With DFT (PBE), we obtain for LuGa$_3$O$_6$ (Cm, monoclinic) a mean distance d$_{avg}$ of the 4 nearest atoms from the Lu site of 2.197 Å.